First-principles data

alpha-mercuric iodide (No. 137), -1.2% biaxial strain in the (001) plane | PBE+D3(BJ) | elastic strain energy 0.753 meV/atom | ⟨σ_∥⟩ (tension positive) -0.257 GPa